{"formula": "surface reaction N₂H₄(ads) + I(ads) → NH₂NH(ads) + HI(ads) on N/Ti-terminated TiN(100)", "xc": "harmonic transition-state theory on rev-vdW-DF2", "remark": "this method missed its lab check on barriers; a lower minimum lies just before the saddle", "log10 of the forward rate constant in s⁻¹ at 200 °C, per site at unit coverages": -1.5, "log10 of the forward rate constant in s⁻¹ at 300 °C, per site at unit coverages": 1.2, "log10 of the forward rate constant in s⁻¹ at 400 °C, per site at unit coverages": 3.1}
{"formula": "InGaZnO₄", "sg": "P2/m", "case": "pair made of a hafnium-for-indium substitution and a native oxygen interstitial, Ga and Zn ordered in rows, charge 0, spin 1/2, on the In site with 6 O at a mean 2.19 Å, about Cs symmetry, nucleus: O with 1 O at 2.02 Å, 1 Zn at 2.07 Å, 1 Hf at 2.08 Å and 1 In at 2.08 Å, part of the defect and with the most spin, mean of 2 alike", "xc": "DFT-HSE06", "remark": "this charge is never the stable one", "spin-up minus spin-down p occupation in the atom's PAW sphere [electrons]": 0.429}
{"formula": "quartz (SiO₂)", "sg": "P3₂21", "case": "pair made of an arsenic-for-silicon substitution and a native oxygen interstitial, charge state 0, C1 symmetry", "xc": "DFT-r2SCAN", "length of the defect's O-As bond [Å]": 1.718, "total spin moment m_spin [Bohr magnetons]": 1}
{"formula": "atomically adsorbed hydrogen on the silicon-terminated (210) face of TiSi (indexed with b < c < a)", "xc": "RPBE//rev-vdW-DF2", "remark": "the same calculation in rev-vdW-DF2 missed its lab check", "E_form (ref. H₂(g)) [eV]": -0.08}
{"formula": "clean Ge(001)-(2×1) surface with Si as the topmost atomic layer", "case": "reaction Si2H6(g) → SiH3* + SiH3* (dissociative adsorption; the two halves go to the two atoms of one dimer) at whichever two nearby dimer atoms give the lowest path (bare Si and bare Si), A = 2.56 nm² per surface cell", "xc": "r²SCAN+rVV10", "remark": "this method missed its lab check on barriers; a lower path may exist", "activation barrier relative to the adsorbed state [eV]": 0.66, "apparent barrier referenced to separated reactants [eV]": 0.06, "reverse barrier [eV]": 2.65, "ΔE‡_overall, largest rise from any state to a subsequent one [eV]": 0.66}
{"formula": "a-InZnO (In:Zn = 1:3)", "case": "In atom (bonded to 5 O; 2.62 Å from the defect) at interstitial H (charge +1; as a hydroxyl; nearest metals Zn at 2.4 Å, Zn at 2.5 Å, Zn at 2.5 Å, Zn at 2.5 Å and In at 2.6 Å)", "xc": "HSE06 on r²SCAN geometries", "remark": "such values missed their lab check, which had only other elements; a learned potential made the glass", "C_Q(¹¹⁵In) [MHz]": 239}
{"formula": "the gas-phase reaction AsH2(CF3) → AsH2 + CF3", "xc": "a collision-limit estimate on CCSD(T)//PBE0-D3(BJ)", "remark": "not checked against measurements", "log10 of the upper-bound first-order rate constant (s⁻¹) in the high-pressure limit at 200 °C": -11.0, "log10 of the upper-bound first-order rate constant (s⁻¹) in the high-pressure limit at 300 °C": -5.9, "log10 of the upper-bound first-order rate constant (s⁻¹) in the high-pressure limit at 400 °C": -2.4}
{"formula": "formation of Cp_ads and H_ads from CpH_ads on the Ni/Si-terminated NiSi(111) slab", "xc": "harmonic transition-state theory on r²SCAN+rVV10//rev-vdW-DF2", "remark": "the same calculation in rev-vdW-DF2 missed its lab check on barriers", "log10 of the forward rate coefficient in s⁻¹ at 200 °C": 4.9, "log10 of the forward rate coefficient in s⁻¹ at 300 °C": 6.4, "log10 of the forward rate coefficient in s⁻¹ at 400 °C": 7.5, "log10 of the reverse reaction rate per site in s⁻¹ at unit coverages and 300 °C": 1.2, "log10 of the reactive sticking coefficient at 300 °C": 0.0}
{"formula": "the gas-phase ion-pair formation e⁻ + CoCl2Br → CoClBr⁺ + Cl⁻ + e⁻", "xc": "B2GP-PLYP-D3(BJ)//ωB97X-D3(BJ)", "remark": "not checked against measurements", "thermodynamic threshold (T = 0 K) [eV]": 8.92}
{"formula": "Tc–Pd pair (neutral atoms, isolated)", "case": "lowest electronic state found, head-on collision, vs. center-of-mass energy", "xc": "scalar-relativistic LDA", "remark": "not checked against measurements", "minimum internuclear distance at a collision energy of 1 eV [Å]": 1.767, "minimum internuclear distance at a collision energy of 3 eV [Å]": 1.700, "minimum internuclear distance at a collision energy of 10 eV [Å]": 1.553, "minimum internuclear distance at a collision energy of 30 eV [Å]": 1.362, "minimum internuclear distance at a collision energy of 100 eV [Å]": 1.129, "minimum internuclear distance at a collision energy of 300 eV [Å]": 0.912}
{"formula": "Cu₂O(100) with bridging OH at an areal density of 5.6/nm², standing in for copper's native oxide", "case": "reaction C6H6N* + H* → aniline at a full inhibitor layer of aniline (bound by aniline + OH* → C6H6N* + H2O; 4.2 per nm²), A = 1.43 nm² per cell", "xc": "r²SCAN+rVV10", "dTS(H–N) of the bond formed in the reaction [Å]": 1.24, "dTS(O–H) of the bond cleaved in the reaction [Å]": 1.29, "N-Cu interatomic distance at the TS geometry (shorter of two bonds broken in the reaction) [Å]": 1.98, "longer of the two scissile N–Cu bond lengths in the TS geometry [Å]": 3.72, "lower bound on the imaginary frequency of the transition state [cm⁻¹]": 998, "zero-point energy correction to the activation energy [eV]": -0.12}
{"formula": "diamond cubic Si", "sg": "Fd-3m", "case": "pair made of a substitutional carbon atom and a nitrogen interstitial defect, charge +1, Cs symmetry, local vibrational mode: the 3rd highest of 5, mainly a stretch of Si-C", "xc": "HSE06 at r²SCAN's lattice", "ω_harm (64-site cell, 1 k-point) [cm⁻¹]": 731}
{"formula": "Ni–Os pair (neutral atoms, isolated)", "case": "lowest electronic state found, relative to the separated-atom limit", "xc": "scalar-relativistic CCSD(T)", "remark": "not checked against measurements; lacks spin-orbit coupling, which matters here", "interaction energy ΔE_int at 1 Å [eV]": 142.4, "interaction energy ΔE_int at 1.1 Å [eV]": 85.25, "interaction energy ΔE_int at 1.2 Å [eV]": 51.10, "interaction energy ΔE_int at 1.3 Å [eV]": 30.48, "interaction energy ΔE_int at 1.4 Å [eV]": 17.95, "interaction energy ΔE_int at 1.5 Å [eV]": 10.34}
{"formula": "MoCp(CO)(NO) adsorbed on Mo(321)", "xc": "RPBE//rev-vdW-DF2", "remark": "the same calculation in rev-vdW-DF2 missed its lab check; some starts fell apart, so it may be short-lived", "formation energy relative to Mo(s), CH₄(g), H₂O(g), NH₃(g) and H₂(g) [eV]": 7.76}
{"formula": "O vacancy with 2 N in place of 2 O beside it near the interface of amorphous HfO₂ on amorphous InGa₃Zn₂O₈", "case": "distance from interface 1 into the amorphous InGa₃Zn₂O₈: 0.7 Å", "xc": "DFT-r2SCAN", "remark": "one site in one model; shallow levels aren't counted; the defect moves or rebonds away from this site; includes a wider rearrangement of the stack", "stable charge state at the a-InGa₃Zn₂O₈ VBM [e]": 4, "stable charge q with the Fermi energy at the amorphous InGa₃Zn₂O₈ conduction-band edge [e]": 0.00}
{"formula": "wurtzite GaN with Be on 8.33% of the cation sites and O on 8.33% of the anion sites", "case": "stress-free, one quasi-random Ga44Be4N44O4 cell, single domain", "xc": "DFT (LDA)", "remark": "the same calculation in r2SCAN+rVV10 missed its lab check", "piezoelectric strain coefficient d33 [pm/V]": 2.6, "piezoelectric strain coefficient d31 [pm/V]": -1.1, "piezoelectric strain coefficient d15 [pm/V]": -2.2, "film piezoelectric modulus d33,f under substrate clamping, along c [pm/V]": 2.07}
{"formula": "pristine (0001) facet of β-phase Si₃N₄", "case": "Si atom (bonded to 4 H) of intact adsorbed SiH4, surface coverage 0.67 nm⁻²", "xc": "HSE06 ΔSCF on r²SCAN+rVV10 geometries", "remark": "not checked against measurements; the surface is metastable, as it has a lower form; at best metastable, as a reacted form is lower", "Si 2p3/2 CLS relative to Si coordinated to 4 H in an isolated SiH₄ molecule [eV]": -0.21}
{"formula": "alpha-quartz GeO2", "sg": "P3121", "case": "F on O's site next to a vacancy of Ge, in its lowest form at each charge", "xc": "DD-r²SCAN", "remark": "not checked against measurements", "lowest eigenvalue of the elastic dipole tensor in charge state -1, with the Fermi level at the VBM (positive for lattice expansion) [eV]": -12.0, "elastic dipole tensor, middle principal component, q = -1, EF at VBM, positive if the defect expands the lattice [eV]": -1.5, "largest principal value of the elastic dipole tensor in charge state -1 with the Fermi level at the VBM (positive for lattice expansion) [eV]": 4.5}
{"formula": "pristine W(110)", "case": "reaction Mo(CO)6 → Mo(CO)5* + CO* at a full inhibitor layer of trichloro(propyl)silane (bound by Si(nPr)Cl3 → SiC3H7* + 3 Cl*; 1.3 per nm²), less one molecule per cell,, at a gas pressure of 10 Pa, in a 1.48 nm² simulation cell", "xc": "transition-state theory on optB88-vdW//r²SCAN+rVV10", "remark": "not checked against measurements; from a constrained structure, not a true saddle; with estimated vibrations", "base-10 logarithm of the reverse rate coefficient in s⁻¹ at 250 °C": 12.6, "log10 of the probability of reaction per gas-surface collision at 250 °C": 0.0}
{"formula": "gaseous SeCl(NCO)⁺", "case": "doublet, cation of: chloro(isocyanato)selenium", "xc": "ωB97X-D3(BJ)", "Hirshfeld charge of the selenium atom [e]": 0.68, "Hirshfeld charge of the chlorine atom [e]": 0.14, "Hirshfeld charge on the isocyanato ligand [e]": 0.17, "Hirshfeld spin density on Se": 0.62, "Hirshfeld spin density on Cl": 0.13, "Hirshfeld spin population on the isocyanato ligand": 0.24}
{"formula": "reaction 3 Rh(acac)3(g) + 4 SiH4(g) → Rh3Si4(s) + 9 CH3CCH(g) + 9 CH2CO(g) + 7/2 H2(g) + 9 H2O(g)", "case": "acac: acetylacetonate", "xc": "rev-vdW-DF2", "remark": "this method missed its lab check, putting depositions too far uphill", "ΔE_elec of reaction [eV]": 22.47, "ΔG at 200 °C with each gas at 1 bar [eV]": 2.14, "ΔG at 300 °C with each gas at 1 bar [eV]": -1.75, "ΔG at 400 °C with each gas at 1 bar [eV]": -5.61}
{"formula": "β-Ga₂O₃ (C2/m) with 4.17% Sb occupancy of the Ga sublattice (N_Sb = 1.6×10²¹ cm⁻³)", "case": "uncharged dopants in a regular array, each next to 6 oxygen atoms, r2SCAN lattice as before doping, mirror-only site symmetry, SOC ignored", "xc": "DFT-r2SCAN", "remark": "not checked against measurements; another form is close in energy, and other methods may prefer it", "theoretical average in-gap impurity band energy relative to the VBM [eV]": 2.34, "theoretical energy of the in-gap impurity band bottom with respect to the valence band edge [eV]": 1.95, "theoretical energy above the VBM of the top of the impurity band in the bandgap [eV]": 2.43, "occupancy of the in-gap impurity band [%]": 100, "projection of the in-gap impurity band onto the Sb atom [%]": 34, "contribution of the atoms neighboring Sb to the in-gap impurity band [%]": 52}
{"formula": "monoclinic P21/c Hf₀.₅Zr₀.₅O₂ with 6.25% cation-site La doping and 1.56% of O sites vacant for charge compensation", "case": "epitaxial constraint: polar phase (001), biaxial strain +2%, orientation of lowest energy for this phase, 1 SQS, Hf₁₅Zr₁₅La₂O₆₃", "xc": "DFT (LDA)", "remark": "not checked against measurements", "theoretical E_gap (counting any defect levels) [eV]": 3.41}
{"formula": "amorphous Al₂O₃ with 7.2×10¹⁴ OH/cm²", "case": "GeCl4 adsorbed, A = 1.11 nm² per cell", "xc": "ωB97M-V//r²SCAN+rVV10", "remark": "not checked against measurements; includes a surface proton's move; one patch of a glass that a learned potential made; the slab has a lower form", "E_ads of the molecule (negative = bound) [eV]": -0.95}